Simulation summary

Ca3Al2N4 (Pnnm) by DFT-r2SCAN -> formation energy from the elements -1.31 eV per atom
La4MgZn2 (R-3m) by DFT-r2SCAN -> formation energy from the elements -0.16 eV per atom
LiVH4P4O14 (P-1) by r²SCAN+U+rVV10 -> formation energy from the elements -2.13 eV per atom
AuSn2Sb (R3m) by r²SCAN+rVV10 -> formation energy from the elements 0.05 eV per atom